Q: What does r²SCAN give for tetragonal LuSmO2I2 (P4mm, tetragonal)?
A: The cell volume per atom is 25 Å³ per atom.

Q: What does r²SCAN give for orthorhombic yttrium cobalt aluminum boride (Y12Co35AlB24) (Cmmm, orthorhombic)?
A: The cell volume per atom is 11 Å³ per atom.

Task: estimate the r²SCAN result for trigonal Hf4CN (P-3m1, trigonal).
Answer: cell volume per atom 16 Å³ per atom

Q: What does r2SCAN+rVV10 give for trigonal Mg-Bi compound Mg4Bi3 (P-3m1, trigonal)?
A: The cell volume per atom is 29 Å³ per atom.

Q: What does r²SCAN give for monoclinic WNb7Al7MnO32 (Pm, monoclinic)?
A: The cell volume per atom is 12 Å³ per atom.

Task: estimate the r²SCAN result for tetragonal titanium chromium carbide (Ti4CrC5) (I4/m, tetragonal).
Answer: cell volume per atom 10 Å³ per atom

Task: estimate the HSE result for tetragonal ordered SrHf0.25Ti0.75O3 (I41/a, tetragonal).
Answer: cell volume per atom 12 Å³ per atom

Q: What does r²SCAN give for rhombohedral potassium barium copper telluride (KBa3CuTe4) (R3m, rhombohedral)?
A: The cell volume per atom is 39 Å³ per atom.